Simulation summary

Crystal, Space group, Method, Result
SrY2ZnO5, P63/mmc, r2SCAN, net moment 0.0 μB per atom
Hf3TiN2, Amm2, r2SCAN+DMFT at 600 K, "magnetic ions' share of the states at the poorer edge of the gap by DMFT, taken as 0 if there is no gap or a wide band sets it 0.00 %"